First-principles data

1. TaSbO5 (No. 6): MACE-MPA-0 (machine-learned potential) (remark: doubtful) min. optical phonon freq. at Γ (imag. as negative) 26.44 cm-1
2. cadmium dibromide, two-dimensional structure, +1.5% biaxial strain in its plane: PBEsol min. optical phonon freq. at Γ (imag. as negative) 74.69 cm-1
3. In2YAlN4 (No. 156): PET-MAD-S 1.6 (machine-learned potential) min. optical phonon freq. at Γ (imag. as negative) 60.25 cm-1
4. AlB2-type HfB2 (P6/mmm), +2.4% biaxial strain in the (0001) plane, other dimensions held: MACE-MPA-0 (machine-learned potential) min. optical phonon freq. at Γ (imag. as negative) 353.2 cm-1
5. corundum-type gallia: PBE min. optical phonon freq. at Γ (imag. as negative) 143.5 cm-1, relative permittivity ε_r (electronic contribution, averaged over directions) 4.481 [experimental value: electronic permittivity = 3.69 (α, corundum)]
6. HgZnS2 (No. 156): LDA min. optical phonon freq. at Γ (imag. as negative) 38.02 cm-1
7. wurtzite ZnO (P63mc): Tersoff (force field) min. optical phonon freq. at Γ (imag. as negative) 115.8 cm-1
8. Pb2ZrTiO6 (Amm2): SevenNet-l3i5 (machine-learned potential) min. optical phonon freq. at Γ (imag. as negative) 19.33 cm-1
9. B2 RuAl (Pm-3m), +1% biaxial strain in the (111) plane, other dimensions held: PET-MAD-S 1.6 (machine-learned potential) min. optical phonon freq. at Γ (imag. as negative) 302.6 cm-1
10. CSi3 (No. 115): PBEsol min. optical phonon freq. at Γ (imag. as negative) 178.8 cm-1
11. cubic diamond (carbon), +1% biaxial strain in the (001) plane: LDA min. optical phonon freq. at Γ (imag. as negative) 1312 cm-1
12. Al5As2Sb3 (I-4m2), +1.5% biaxial strain in the (001) plane: PBEsol min. optical phonon freq. at Γ (imag. as negative) 53.85 cm-1